At the transition-state theory on optB88-vdW//r2SCAN+rVV10 (no better than guessing on published processes) level, the initial uptake of tricarbonyl(trimethylenemethane)ruthenium after the inhibitor 2,2,6,6-tetramethyl-3,5-heptanedione (enol) (100 Pa; a layer with a one-molecule gap in each cell wherever it stays) on bare ruthenium(0001) versus amorphous SiO2, OH coverage 4.1 nm⁻² (precursor at 10 Pa) (remark: r2SCAN+rVV10 missed its lab check on sticking probabilities; first steps on ideal surfaces, not a film's selectivity; one patch of a glass that a learned potential made; the reference surface relaxed to a lower form; the slab has a lower form; this approach missed its lab check on selectivity; uptake on Ru(0001) is rough; uptake on SiO2 may be too low) shows a lg of the substrate-to-substrate uptake rate ratio, Ru(0001) divided by SiO2, T = 150 °C of 4.6.